Within HSE06 + transition-state theory with a kT/h prefactor, oxygen vacancy (V_O) close to the interface between amorphous Al2O3 and amorphous InGaZnO4 (0.4 Å into the amorphous Al2O3 from interface 2, total charge +1, reaction: H in the O vacancy → the vacancy + H on a nearby anion) (remark: one path at one site in one model; not checked against measurements) is found to have a log10 of the zero-point-corrected forward rate per second (at 125 °C) of -5.5 and a log10 of the zero-point-corrected forward rate per second (at 400 °C) of 2.3.
Within RPBE + transition-state theory with a kT/h prefactor, an unsaturated bond on a Si atom bonded to three other Si atoms, close to the interface of HfO2 on Si(001) (0.6 Å into the Si from interface 1, the upper (001) face of Si against HfO2, total charge 0, reaction: among the atoms of Si• + HF, a step that breaks Si-Si, Hf-F and O-H and forms Si-F, Si-H and O-Hf) (remark: one path at one site in one model; a more direct path may be much lower; an end point may not be fully relaxed; more than one step, with one saddle converged; not checked against measurements) is found to have a log10 of the zero-point-corrected forward rate per second (at 125 °C) of -3.5 and a log10 of the zero-point-corrected forward rate per second (at 400 °C) of 3.4.